Calculated properties

Cu5GaAl2 (space group I4/mmm)
functional: DFT (r2SCAN)
unscreened Drude plasma energy: 7.36 eV
smallest principal Drude plasma energy ħω_p: 7.08 eV
energy of the lowest plasmon mode: 15.42 eV
quasi-static Q_LSPR (−ε1/ε2) at 633 nm: 0.35
αs (opaque sample): 30 %
light transmittance τv of a 10 nm layer: 21 %

V2CoAl (space group I4/mmm)
functional: DFT (r2SCAN)
average Bader volume of V: 12.4 Å^3
average Bader volume of Co: 16.7 Å^3
average Bader volume of Al: 9.0 Å^3

Ba2RhCuN (space group P4/mmm)
functional: r²SCAN+rVV10
elastic stiffness constant C11: 104 GPa
elastic stiffness constant C12: 23.4 GPa
elastic stiffness constant C13: 27.2 GPa
elastic stiffness constant C33: 259 GPa
elastic stiffness constant C44: 17.4 GPa
elastic stiffness constant C66: 16.5 GPa

KAsH (space group C2/m)
functional: DFT (r2SCAN)
mean atomic volume: 23 Å^3/atom

ThV2Si2C (space group P4/mmm)
functional: DFT (r2SCAN)
imaginary part of the interband dielectric function at 0.5 eV: 67
imaginary part of the interband dielectric function at 0.75 eV: 38
imaginary part of the interband dielectric function at 1 eV: 35
imaginary part of the interband dielectric function at 1.25 eV: 29
imaginary part of the interband dielectric function at 1.5 eV: 24
imaginary part of the interband dielectric function at 2 eV: 15

Y2Au2Al3 (space group C2/m)
functional: DFT (r2SCAN)
partial DOS of Y 4d states at EF per eV and Y atom: 0.50
partial DOS of Au 5d states at EF per eV and Au atom: 0.065
partial DOS of Al 3p states at EF per eV and Al atom: 0.24

YRh4O8 (space group R-3m)
functional: DFT (r2SCAN)
mean atomic volume: 13 Å^3/atom

In4Ga4Sn (space group I4/mmm)
functional: DFT (r2SCAN)
imaginary part of the interband dielectric function at 3 eV: 5.5
imaginary part of the interband dielectric function at 5 eV: 1.2

TlCeBr4 (space group C2/c)
functional: hybrid DFT (HSE06)
theoretical band gap: 4.2 eV

Ba8Sr2Ag (space group C2/m)
functional: DFT (r2SCAN)
average Bader volume of Ba: 59.4 Å^3
average Bader volume of Sr: 72.9 Å^3
average Bader volume of Ag: 49.9 Å^3

NaZnPOS3 (space group P1)
functional: DFT (r2SCAN)
mh* (17° from b): 1.0 mₑ
hole eff. mass (18° from [1−10]): 1.5 mₑ
hole effective mass at 5 degrees from the direction perpendicular to the ab plane: 22 mₑ

Ti6IrAu (space group Pm-3)
functional: DFT (r2SCAN)
N(EF): 0.73 per eV per atom

Sc4Rh2PtGa (space group R-3m)
functional: DFT (r2SCAN)
absorption cross section per unit volume of a small sphere in water from 400 to 700 nm: 22 μm²/μm³
absorption cross section per unit volume of a small sphere in water from 700 to 1350 nm: 6.6 μm²/μm³

Y4Pd15Bi (space group P4/mmm)
functional: DFT (r2SCAN)
N(EF) with SOC: 0.24 per eV per atom

Pd(BF4)2 (space group C2/m)
functional: hybrid DFT (HSE06)
theoretical Eg^dir: 4.23 eV

C10H28Cl4P4Si (space group P-1)
functional: DFT (r2SCAN)
non-SOC r2SCAN band gap: 3.80 eV